Simulation summary

GGA-PBE predicts that RbSr2AsI2 (P-6m2, No. 187) has a volume of 40.9 Å³/atom.